{"compound": "orthorhombic silicon monoselenide", "space_group": "Cmc21, orthorhombic", "system": "2D sheet, 2 ML", "method": "vdW-DF-cx", "hole eff. mass (directional harmonic avg.) [m0]": 2.519}
{"compound": "orthorhombic copper germanium selenide", "space_group": "Imm2, orthorhombic", "method": "r²SCAN", "mean density of states in a window of roughly ±0.4 eV centred on EF [states/eV per atom]": 0.170}
{"compound": "Mg2Cd2STe3", "space_group": "C2", "system": "Bi substituting for Te (site 2 of 2), 1 in 12", "method": "r²SCAN", "total magnetic moment per cell [μB]": 1, "largest on-site spin moment [μB]": 0.334}
{"compound": "TaRuRhGa", "space_group": "I-4m2", "system": "(100) surface, 8.2 Å film", "method": "HISS", "work function φ [eV]": 4.66}
{"compound": "InGa3P2As2", "space_group": "Amm2", "system": "Sn substituting for As, 1 in 8", "method": "r2SCAN+D3(BJ)", "remark": "doubtful", "total magnetic moment per cell [μB]": 0.222, "largest on-site spin moment [μB]": 0.032}
{"compound": "tetragonal ZrPd2Cu(100) surface", "space_group": "I4/mmm, tetragonal", "system": "7.9 Å thin film", "method": "EAM (force field)", "γ_surf [J/m^2]": 1.78}
{"compound": "hexagonal SrTa4O11", "space_group": "P6322, hexagonal", "system": "Mg substitutional on Ta (Mg_Ta) (site 2 of 2), 1 in every 8 substituted", "method": "GGA-PBEsol", "length of lattice vector a [angstrom]": 6.254, "c-axis length [angstrom]": 12.44, "average of the 6 shortest interatomic distances from the doping site [angstrom]": 2.051, "per-atom volume change ΔV/V0 [%]": 0.533}
{"compound": "tetragonal uranium oxyselenide", "space_group": "P4/nmm, tetragonal", "system": "neutral vacant Se site (Va_Se), 24 atoms/cell", "method": "GGA-PBEsol", "remark": "doubtful", "mean density of states in a window of roughly ±0.4 eV centred on EF [states/eV per atom]": 1.799, "spin polarisation in the vicinity of the Fermi level [%]": 92.68}
{"compound": "monoclinic Hf2TiS5Se", "space_group": "Cm, monoclinic", "system": "2D sheet, 2 ML", "method": "HSE06+D3", "mean NN distance [angstrom]": 2.487, "thickness between the outermost atoms [angstrom]": 9.151, "average layer-to-layer distance [angstrom]": 6.102}
{"compound": "orthorhombic Sc2Mn2FeCo3C2", "space_group": "Fmmm, orthorhombic", "method": "HSE06", "computed electronic band gap [eV]": 0.00}
{"compound": "Ta2WS5Se", "space_group": "Cm", "method": "r2SCAN+D3(BJ)", "mean density of states in a window of roughly ±0.2 eV centred on EF [states/eV per atom]": 0.533}
{"compound": "hexagonal Ta2CoAl3(10-10) surface", "space_group": "P63/mmc, hexagonal", "system": "8.8 Å thin film", "method": "GGA-PBEsol", "mean NN distance [angstrom]": 2.547, "film thickness (nucleus to nucleus) [angstrom]": 7.508, "minimum atomic pair distance r_min [angstrom]": 2.415}
{"compound": "orthorhombic HfZr5GaBi2", "space_group": "Amm2, orthorhombic", "method": "r²SCAN", "V/N [Å^3/atom]": 22.7}
{"compound": "monoclinic SnPt2S6", "space_group": "C2/m, monoclinic", "method": "r2SCAN+D3(BJ)", "length of lattice vector a [angstrom]": 11.34, "lattice constant b [angstrom]": 3.578, "c-axis length [angstrom]": 9.907, "mass per unit volume [g/cm³]": 6.317, "mean NN distance [angstrom]": 2.403, "angle between the a and c axes of the conventional cell [degrees]": 113.5}
{"compound": "hexagonal titanium diselenide", "space_group": "P63/mmc, hexagonal", "system": "2D sheet, 1L", "method": "LDA", "remark": "doubtful: it includes the strain energy of another functional's geometry", "formation energy [eV per atom]": -1.11}
{"compound": "cubic MnAu2Zn", "space_group": "Fm-3m, cubic", "method": "optPBE-vdW", "mean density of states in a window of roughly ±0.2 eV centred on EF [states/eV per atom]": 0.464, "mean magnitude of the group velocity on the Fermi surface [10⁵ m/s]": 7.664, "spin polarisation in the vicinity of the Fermi level [%]": -34.72, "largest on-site spin moment [μB]": 3.793}
{"compound": "monoclinic Rb4Sn2Te9I", "space_group": "Cm, monoclinic", "system": "intermediate pair", "method": "vdW-DF-cx", "remark": "doubtful: it includes the strain energy of another functional's geometry", "pair binding energy (negative = bound) [eV]": 0.267}
{"compound": "NaPdO6I", "space_group": "P312", "method": "GGA-PBEsol", "isotropic shear modulus μ (Hill approximation) [GPa]": 31.37, "polycrystalline Young's modulus (Hill) [GPa]": 80.01, "C11 [GPa]": 195.8, "C12 [GPa]": 88.58}
{"compound": "hexagonal pentacopper silicide(10-10) surface", "space_group": "P-62m, hexagonal", "system": "11.4 Å thin film", "method": "LDA", "remark": "doubtful: it includes the strain energy of another functional's geometry", "γ_surf [J/m^2]": 1.86}
{"compound": "monoclinic NiCo2Se4", "space_group": "C2/m, monoclinic", "method": "r²SCAN", "formation energy [eV per atom]": -0.32}
{"compound": "hexagonal BeY3CrS7", "space_group": "P63, hexagonal", "system": "neutral Cu interstitial (Cu_i), 24 atoms/cell", "method": "GGA-PBEsol", "remark": "not the ground state; doubtful: the moment doesn't fit the electron count, so bands are partly filled on this k-mesh", "total magnetic moment per cell [μB]": 5.445, "largest on-site spin moment [μB]": 2.414}
{"compound": "hexagonal dinickel germanide", "space_group": "P63/mmc, hexagonal", "system": "Ta substitutional on Ge (Ta_Ge), 1 in every 12 substituted", "method": "BEEF-vdW", "mean density of states in a window of roughly ±0.4 eV centred on EF [states/eV per atom]": 0.596}
{"compound": "hexagonal MgPbSSe(11-20) surface", "space_group": "P-6m2, hexagonal", "system": "6.0 Å thin film", "method": "GGA-PBEsol", "γ_surf [J/m^2]": 0.59}
{"compound": "monoclinic LuBiO4(001) surface", "space_group": "P2/c, monoclinic", "system": "10.8 Å thin film", "method": "r²SCAN", "conduction band minimum below the vacuum level [eV]": 6.33}
{"compound": "Na2TlAs", "space_group": "P21/m", "system": "neutral H interstitial, 32-atom cell, from the pure elements", "method": "MACE-MPA-0 (machine-learned potential)", "defect formation enthalpy ΔHf [eV]": 0.14}
{"compound": "tetragonal LaRhNiSnAs(100) surface", "space_group": "P4/nmm, tetragonal", "system": "8.6 Å thin film", "method": "r²SCAN", "γ_surf [J/m^2]": 1.01}
{"compound": "rhombohedral Cd4ZnSTe4(11-20) surface", "space_group": "R3m, rhombohedral", "system": "6.6 Å thin film", "method": "r²SCAN", "γ_surf [J/m^2]": 0.29}
{"compound": "monoclinic Bi4STe2Se3", "space_group": "Cm, monoclinic", "method": "PBEsol+D3(BJ)", "remark": "doubtful: it includes the strain energy of another functional's geometry", "enthalpy of mixing ΔH_mix from the Cm end members Bi4STe5 and Bi4SSe5 [meV/atom]": 7.655}
{"compound": "monoclinic Fe2IrRh6(100) surface", "space_group": "C2/m, monoclinic", "system": "12.4 Å thin film", "method": "r²SCAN", "magnetization M [μB/atom]": 0.88}
{"compound": "cubic IrRhZnSn(110) surface", "space_group": "F-43m, cubic", "system": "4.4 Å thin film", "method": "GGA-PBEsol", "work function φ [eV]": 4.84}
{"compound": "tetragonal Ir5Ge7", "space_group": "I4mm, tetragonal", "system": "neutral vacant Ge site (Va_Ge) (5-fold site), 36 atoms/cell", "method": "rev-vdW-DF2", "mean density of states in a window of roughly ±0.4 eV centred on EF [states/eV per atom]": 0.368}
{"compound": "hexagonal Sc2Ni12P7", "space_group": "P-6, hexagonal", "system": "neutral vacant P site (Va_P) (3-fold site), 42-atom supercell, elemental reference states", "method": "r²SCAN", "defect formation enthalpy ΔHf [eV]": 1.83}